DFT results

We ran WC on Al<sub>2</sub>Y<sub>6</sub>O (No. 225) (remark: doubtful: it includes the strain energy of another functional's geometry) and found that its formation energy per atom is -0.90 eV atom⁻¹.
When IrCuAl2 (Fm-3m) is calculated with DFT (PBEsol), the mean atomic volume is 13.3 A^3/atom.
We ran DFT (PBEsol) on CuBiOTe (P4/nmm) (-0.75% uniaxial strain along [100]) (remark: without LO-TO splitting) and found that its highest phonon wavenumber at q = 0 (without LO–TO splitting) is 383 cm⁻¹.
We ran DFT (PBEsol) on CdO (Fm-3m) (+0.8% biaxial strain in the (001) plane) and found that its DOS within ~0.2 eV of E<sub>F</sub> is 0.226 states/eV per atom, its mean Fermi speed is 2.244 10⁵ m/s, its energy relative to the unstrained structure is 0.964 meV/atom and its mean in-plane stress (negative in compression) is 1.603 GPa.